{"compound": "alpha-quartz silicon dioxide", "system": "Hf-F pair (Hf_Si–F_O), net spin moment: 1 μB for charge 0, 0 μB for charge -1, metastable defect configuration for charge -1", "method": "HSE06", "remark": "it has rearranged away from the named sites; one charge is never the lowest (negative U)", "transition level above valence band (0/-1) [eV]": 4.63, "transition level below conduction band (0/-1) [eV]": 3.20}
{"compound": "rutile SnO2", "space_group": "P42/mnm", "system": "Sc on Sn's site, charge 0, spin 1/2, about Cs symmetry, nucleus: Sn with 6 O at 2.00 to 2.16 Å, 2.16 Å from the atom with the most spin", "method": "r²SCAN on HSE06 geometries", "remark": "the isotropic part lacks core polarization", "isotropic ¹¹⁹Sn hyperfine coupling a [MHz]": 134, "axial ¹¹⁹Sn hyperfine coupling b (A∥ = a + 2b) [MHz]": 4.43}
{"compound": "SiO2/Si3N4 interface", "system": "Si atom (bonded to 3 O at 1.63 to 1.65 Å and 1 N at 1.71 Å; 0.0 Å from the defect's centre; 1.0 Å into the amorphous Si3N4 from the interface) at a regular Si atom (as a self-trapping site) (charge -2; 1.0 Å into the amorphous Si3N4 from the interface) in a stack", "method": "HSE06 ΔSCF", "remark": "atoms' shifts narrowly missed their lab check; one small model of the interface; a lower structure may be missing; the frozen core made Si's shifts 12% too large in test molecules", "core-level Si 2p binding-energy shift (relative to the mean line inside the amorphous Si3N4 without the defect) [eV]": -0.48}
{"compound": "gas-phase silylation Cu(dmap)2 + SiH2Cl2 → Cu(SiHCl2)(dmap) + Hdmap", "system": "Hdmap: 1-dimethylamino-2-propanol, dmap: 1-dimethylamino-2-propoxide", "method": "ωB97X-D3(BJ)", "transition-state entropy at 298 K and 1 bar (relative to the separated reactants, doublet path, step 2 of 2) [J/(mol K)]": -189.0, "zero-point contribution to the transition-state enthalpy (relative to the separated reactants, doublet path, step 2 of 2) [kJ/mol]": 11.0}
{"compound": "W replacing Ni at the Σ5 (210) symmetric tilt boundary about [001] in fluorite-structured NiSi2", "system": "one solute per 1.30 nm² of boundary area", "method": "PBEsol", "remark": "not checked against measurements", "segregation energy from a substitutional site in bulk NiSi2 (negative if bound) (most stable site) [eV]": -1.60}
{"compound": "Mo(110), with half a layer of O in threefold hollows (2×1)", "system": "one impact of a neutral 50 eV Ar atom, incident along the normal, aimed at a point 0.1 Å from the highest Mo atom, on a line that passes 1.77 Å from O 1.1 Å above the top and 1.78 Å from O 1.1 Å above the top, slab at 0 K, at the moment of the greatest force on the projectile", "method": "RPBE on r²SCAN geometries", "remark": "not checked against measurements; one trajectory, not a mean", "potential energy (relative to the slab at rest and the projectile far away) [eV]": 35.48}
{"compound": "AlP (F-43m) with Se on 6.25% of the P sites (1.5×10²¹ cm⁻³)", "system": "periodic array of neutral dopants, at the undoped r2SCAN lattice, no spin-orbit coupling", "method": "HSE06 on r²SCAN geometries", "remark": "this method missed its lab check", "calculated change in the band gap on doping (between the host-like band edges) [eV]": -0.004}
{"compound": "gas-phase ion-pair formation e⁻ + PH(NEtMe)2 → PH(NEtMe)⁻ + NEtMe⁺ (rearranged) + e⁻", "method": "CCSD(T)//ωB97X-D3(BJ)", "remark": "not checked against measurements", "thermochemical threshold energy at 0 K [eV]": 7.32}
{"compound": "aluminum nitride", "system": "Li-Li pair (Li_Al–Li_Al), charge -1, spin 1/2, about C1 symmetry, nucleus: Li with 4 N at 1.88 to 2.03 Å, part of the defect, 1.95 Å from the atom with the most spin", "method": "HSE06", "remark": "the ground state is unsure", "isotropic ⁷Li hyperfine coupling a [MHz]": -5.15, "axial ⁷Li hyperfine coupling b (A∥ = a + 2b) [MHz]": -2.45, "quadrupole coupling eQVzz/h of ⁷Li [MHz]": 0.39, "field-gradient asymmetry η": 0.80, "net spin on the atom (in its Voronoi cell) [electrons]": 0.044, "net p spin on the atom (in its PAW sphere) [electrons]": 0.004}
{"compound": "the reaction Ru(CH2CHCHCH2)(PhEt)* + O* → Ru(cyclo[C(CHCH3)CHCHCHCHCH])(CH2CHCHCH2)* + OH* on Ru(0001)", "system": "PhEt: ethylbenzene", "method": "harmonic transition-state theory on r²SCAN+rVV10//rev-vdW-DF2", "remark": "the same calculation in rev-vdW-DF2 missed its lab check on barriers; a bond is so stretched that an adsorbate may be little more than its pieces; the barrier may be too low, as DFT didn't follow the whole path; the barrier may be far too high, as the path may not begin at the reactant's lowest pose", "log10 of the forward rate constant in s⁻¹ (200 °C, per site at unit coverages)": -6.3, "log10 of the forward rate constant in s⁻¹ (300 °C, per site at unit coverages)": -3.0, "log10 of the forward rate constant in s⁻¹ (400 °C, per site at unit coverages)": -0.7}
{"compound": "a free-standing (-111) film of 6 cation layers cut from monoclinic (P21/c) ZrO2", "system": "bare, doped with 1 Hf for Zr per 44 Å² cell, dopants in the second cation layer", "method": "r²SCAN+rVV10", "remark": "not checked against measurements; the k-mesh can miss a band edge", "ionisation energy (face near the dopants) [eV]": 6.86, "ionisation energy (far face) [eV]": 6.84, "electron affinity (face near the dopants) [eV]": 2.96, "electron affinity (far face) [eV]": 2.94, "calculated band gap (counting any surface states) [eV]": 3.90}
{"compound": "monoclinic ZrO2", "space_group": "P21/c", "system": "Cl on O's site next to Nb on Zr's site, charge +1, spin 1/2, on the O site with 3 Zr at a mean 2.09 Å, about C1 symmetry, nucleus: Zr with 7 O at 2.05 to 2.26 Å, 3.48 Å from the atom with the most spin", "method": "PBEsol on HSE06 geometries", "net spin on the atom (in its Voronoi cell) [electrons]": 0.010}
{"compound": "bare Si(100), with buckled dimers (p(2×2))", "system": "N atom (in C2H6N; bonded to 2 C, and to Si of the surface) of the adsorbed product of the step Ti(NMe2)4 → Ti(NMe2)3* + NMe2*, coverage 0.85 per nm²", "method": "r²SCAN+rVV10", "remark": "the product may have lower forms", "bond length N-C [Å]": 1.45, "bond length N-Si (to the surface) [Å]": 1.74, "height above the adsorbate-free surface's top heavy atom [Å]": 1.4}
{"compound": "Si on Hf's site near the interface of amorphous HfO2 on amorphous In3GaZn2O8", "system": "0.2 Å into the amorphous In3GaZn2O8 from interface 1, at a site bonded to 6 O", "method": "TASK", "remark": "one site in one model; the glass itself may hold the carrier; includes a wider rearrangement of the stack; involves a charge at which the stack's own anions bond to each other; not converged with the cell's size; the same calculation in HSE06 missed its lab check", "transition level above valence band of amorphous In3GaZn2O8 (+2/0) [eV]": 0.01}
{"compound": "bare (101) surface of anatase TiO2", "system": "Cl atom (bonded to Cl, and to Ti of the surface) of intact adsorbed Cl2, areal coverage of 0.86 per square nanometer", "method": "r²SCAN on r²SCAN+rVV10 geometries", "remark": "less sure, as electrons probably drifted into a level that the hole pulls down", "Bader charge of Cl (with the core hole, counting its charge) [e]": 0.37, "adsorbate's gain of Bader electrons with the core hole (which overstates the charge transfer)": 0.40}
{"compound": "S3 Se1 Zn4", "space_group": "P-43m, no. 215", "system": "Li substituting for Zn, chemically ordered alloy", "method": "r²SCAN", "Bader charge of the Li atom (defect charge -1) [e]": 0.87}
{"compound": "HfO2 on Si(001) with an interfacial SiO2 layer", "system": "O atom (bonded to 2 Si at 1.60 to 1.61 Å with an angle of 135°; 4.0 Å from the defect's centre; 2.3 Å into the amorphous SiO2 from the SiO2/HfO2 interface nearest the channel's lower face) at an O vacancy (charge 0; 2.5 Å into the amorphous SiO2 from the Si/SiO2 interface at the channel's lower face) in a stack", "method": "HSE06", "remark": "one small model of the interface; atoms move off their sites", "intrinsic-atomic-orbital (IAO) charge of O (ground state) [e]": -0.94}
{"compound": "amorphous ternary oxide containing indium and zinc in a mole ratio of 1 to 2", "system": "O atom (neighbours Zn at 1.97 Å (which has 4 O), Zn at 1.99 Å (4 O), Zn at 2.09 Å (4 O), In at 2.16 Å (5 O)), quenched structure 4, no defects, broadening of 1 eV, energy axis shifted so the ZnO peak matches experiment", "method": "r²SCAN with half a core hole", "remark": "such values missed their lab check; a learned potential made the glass", "onset of the O K-edge absorption (where the cross-section reaches 0.25 Mb) [eV]": 531.31, "centroid of the O K-edge absorption (over 528 to 548 eV) [eV]": 538.56, "peak energy of the O K-edge absorption (1st of 2 peaks) [eV]": 534.9, "peak energy of the O K-edge absorption (2nd of 2 peaks) [eV]": 537.7}
{"compound": "amorphous InGaZnO4 of low density (5.24 g/cm³)", "system": "Zn atom (neighbours O at 1.87 and 1.91 Å; nearest metal In at 2.91 Å; 1.84 Å from the defect) at an O vacancy with one H 3.8 Å away (charge 0; as H on metal; the missing O was bonded to 1 In and 2 Zn; the metals nearest to the vacant site are Zn at 1.8 Å, In at 1.9 Å, Zn at 2.1 Å, Zn at 2.5 Å and Zn at 3.2 Å)", "method": "r²SCAN", "remark": "not checked against measurements; a learned potential made the glass; the isotropic part lacks core polarization; this form is never the stable one in HSE06", "isotropic ⁶⁷Zn hyperfine coupling [MHz]": 202, "principal ⁶⁷Zn hyperfine value (smallest in size) [MHz]": 192, "principal ⁶⁷Zn hyperfine value (middle in size) [MHz]": 197, "principal ⁶⁷Zn hyperfine value (largest in size) [MHz]": 217}
{"compound": "amorphous Ta4N5 with one added Be atom", "system": "initially placed in the largest voids and relaxed, averaged over sites", "method": "r²SCAN", "remark": "this method missed its lab check; a learned potential made the glass; an estimate, as the glass settled further at some sites; single hops understate the barrier to diffusion", "solution energy at the easiest hop's saddle (against bulk Be) [eV]": 0.73}
{"compound": "H3O⁺-assisted Si–O scission of Si(NH2)(OH)2-OSiH3 (SiON cluster model) by H3PO4 in water", "system": "extra explicit H2O: 3, etchant: 1 mol/L, preassociated, mechanism: associative", "method": "ωB97M-V/SMD//B3LYP-D4", "remark": "this method missed its lab check; B3LYP-D4 and ωB97M-V disagree, so the saddle may be misplaced", "Gibbs energy barrier at 25 °C (largest rise from the reactants or any minimum reached first) [kJ/mol]": 43.6, "log10 of the Eyring rate per bond in s⁻¹ (25 °C, 1 mol/L of preassociated etchant)": 5.2}
{"compound": "an O vacancy near the interface of Hf0.5Zr0.5O2/SiO2 on Si(001)", "system": "2.1 Å into the amorphous SiO2 from interface 2, the first interface of SiO2 with Hf0.5Zr0.5O2, at a site bonded to 2 Si, Fermi level at the VBM of Si, against O2 molecules", "method": "HISS", "remark": "one site in one model; includes a wider rearrangement of the stack; not converged with the cell's size; not checked against measurements", "formation energy (charge +1) [eV]": 5.88}
{"compound": "Zn substituting for Si near the a-SiO2/a-InGaZnO4 interface", "system": "distance to interface 1 = 1.1 Å, in a-SiO2, O coordination number 4", "method": "r²SCAN", "remark": "one site in one model; includes a wider rearrangement of the stack; involves a charge at which the stack's own anions bond to each other; not converged with the cell's size; the same calculation in HSE06 missed its lab check", "transition level above valence band of amorphous InGaZnO4 (0/-2) [eV]": 0.30}
{"compound": "clean Ir(111)", "system": "ordered monolayer of the carboxylic acid C12H22O2 (R-COOH → RCOO* + ½ H2, R = undec-10-enyl)", "method": "r²SCAN+rVV10 on rev-vdW-DF2 geometries", "remark": "not checked against measurements; a thicker slab probably binds a little more strongly; a small difference, which magnifies errors", "reaction energy per added molecule (on going from 3.93 to 4.49 per nm², negative if favourable) [eV]": -2.2, "reaction energy per added molecule (on going from 4.49 to 5.24 per nm², negative if favourable) [eV]": -1.4}
{"compound": "a-HfF4", "system": "ligand transfer F* + Zn(C2H5)2 → C2H5* + ZnF(C2H5), which hands C2H5 to a top Hf atom (originally bonded to 6 F), 1.39 nm² supercell", "method": "transition-state theory on r²SCAN+rVV10", "remark": "this method missed its lab check on barriers; one site of one small amorphous model; the products lie above the transition state", "log10 of the rate constant of crossing the barrier in s⁻¹ (from the adsorbed state, 150 °C)": 10.1, "log10 of the rate constant of crossing the barrier in s⁻¹ (from the adsorbed state, 250 °C)": 10.6, "log10 of the rate constant of crossing the barrier in s⁻¹ (from the adsorbed state, 350 °C)": 10.9}
{"compound": "amorphous In-Ga-Zn-O (In:Ga:Zn = 2:1:3)", "system": "O atom (bonded to 1 In and 2 Ga; 3.38 Å from the defect) at an O vacancy holding one H (charge +1; as H on metal; the missing O was bonded to 3 In and 1 Zn; nearest metals In at 2.0 Å, In at 2.1 Å, Zn at 2.5 Å, In at 2.6 Å and Zn at 3.2 Å)", "method": "r²SCAN", "remark": "such values missed their lab check; a learned potential made the glass", "quadrupole coupling C_Q of ¹⁷O [MHz]": 4.89, "field-gradient asymmetry η": 0.27}
{"compound": "antiparallel bilayer of CdCl2 on HfSe2 with its upper layer shifted 5/6 of the cell's long diagonal from AbC CbA stacking", "system": "stacking written bottom to top (capitals = anions), both layers on one strained lattice, AbC AcB at 1/3", "method": "r²SCAN+rVV10", "remark": "not checked against measurements", "energy relative to AbC AcB stacking [meV per unit cell]": 42.82, "interlayer spacing between the facing atomic planes [Å]": 3.471, "electrostatic potential step (vacuum above minus below) [mV]": 58.8}
{"compound": "silicon-rich amorphous SiN:H containing 13 at.% hydrogen (modeled as Si52N56H16)", "system": "reaction Si-Si + H2 → Si-H + H-Si of one molecule with one Si-Si bond, at one 2.37 Å bond picked for a low product, with the attacked Si bonded to 3 N and 1 Si, and the leaving Si to 3 N and 1 Si at angles of 98°, 98° and 117° to the bond, with the molecule beside it, before it reacts", "method": "r²SCAN+rVV10", "remark": "the glass is a bond-switching model", "distance from the attacked Si to the leaving Si [Å]": 2.37, "distance from the attacked Si to the molecule's attacking H [Å]": 5.56, "distance from the molecule's attacking H to the transferred H [Å]": 0.75, "distance from the leaving Si to the transferred H [Å]": 3.69}
{"compound": "monoclinic HfO2", "space_group": "P21/c", "system": "N on O's site next to a vacancy of O, on the O site with 3 Hf neighbours at a mean 2.08 Å and the O site with 3 Hf neighbours at a mean 2.08 Å, net spin 1 μB at charge +2 and 0 μB at charge +1, in a metastable form at charge +1", "method": "DD-r²SCAN", "remark": "one charge is never the lowest (negative U)", "transition level above valence band (+2/+1) [eV]": 2.40, "transition level below conduction band (+2/+1) [eV]": 4.18}
{"compound": "gallium-doped Hf0.5Zr0.5O2 in the polar Pca2_1 phase, Ga on 12.5% of cation sites with compensating V_O on 3.12% of O sites", "system": "(111) film, 0% biaxial strain, Hf14Zr14Ga4O62 SQS cell, homogeneous polarization switching via Pbcm with O crossing the cation planes", "method": "r²SCAN+rVV10", "remark": "this method missed its lab check; includes an atom's hop to another site; real films switch at far lower fields", "intrinsic coercive field from the path's steepest slope (forward) [MV/cm]": 15.8, "intrinsic coercive field from the path's steepest slope (backward) [MV/cm]": 12.2}
{"compound": "rhodium metal", "space_group": "Fm-3m, no. 225", "system": "brittle cleavage along a (111) sheet of Zn solutes occupying Rh lattice sites, Zn coverage 4.0 atoms nm⁻² or 1 per 4 primitive 1×1 cells, no net cell charge, cleavage through a 2.19 Å interlayer gap, Zn on the relaxed free surface after separation", "method": "r²SCAN", "remark": "r2SCAN probably overstates the clean faces' magnetism", "work function (of the face with Zn) [eV]": 4.96}
{"compound": "HfO2 on In-terminated InP(001)", "system": "O atom (bonded to 1 H at 0.97 Å, 2 In at 2.30 to 2.32 Å and 1 Hf at 2.50 Å; bonded to the added H; 0.3 Å into the amorphous HfO2 from the interface) at interstitial H (charge +1; at the interface) in a stack", "method": "HSE06 ΔSCF", "remark": "atoms' shifts narrowly missed their lab check; one small model of the interface", "core-level O 1s binding-energy shift (relative to the same atom without the defect) [eV]": 2.26}